DFT results

At the ωB97M-V//ωB97X-D3(BJ) level, the gas-phase dissociation SiCp⁻ (rearranged) → Si⁻ + Cp (remark: not checked against measurements; a ground state's spin is unsure) shows a ΔE of dissociation at 0 K of 2.47 eV.
At the scalar-relativistic CCSD(T) level, an isolated Ti⁰–Cd⁰ atom pair (lowest state found, referenced to the free atoms) (remark: not checked against measurements) shows an energy relative to the separated atoms at R = 1.3 Å of 42.72 eV, an energy relative to the separated atoms at R = 1.4 Å of 29.63 eV, an energy relative to the separated atoms at R = 1.5 Å of 20.63 eV, an energy relative to the separated atoms at R = 1.6 Å of 14.37 eV, an energy relative to the separated atoms at R = 1.8 Å of 7.120 eV and an energy relative to the separated atoms at R = 2 Å of 3.566 eV.
According to DFT (LDA), magnesium-doped wurtzite ZnO (33.3% of cation sites) (film orientation (0001), +3% biaxial strain, single quasi-random Zn32Mg16O48 supercell, mono-domain) (remark: the same calculation in r2SCAN+rVV10 missed its lab check) has an effective thin-film piezoelectric coefficient d33,f (substrate-clamped, along the surface normal) of 17.73 pm/V.
At the DFT-PBEsol level, monoclinic ZrO2 (P21/c) (in-plane lattice fixed to the polar phase's (101) plane at -2% biaxial strain, most stable orientation of this phase) (remark: not checked against measurements; the monoclinic phase is strongly distorted) shows a mean static dielectric constant at fixed strain of 27.8, a static permittivity normal to the film (at fixed strain, with its long axis at about 45° to the film's normal, its twofold axis in the film's plane and the normal within its acute angle) of 24.5, a mean electronic dielectric constant of 5.30, a lowest principal static dielectric constant at constant strain of 18.3, an ε_2^S (static, ε_1^S ≤ ε_2^S ≤ ε_3^S, principal values) of 25.0 and a greatest principal value of the static relative permittivity tensor at zero strain change of 40.2.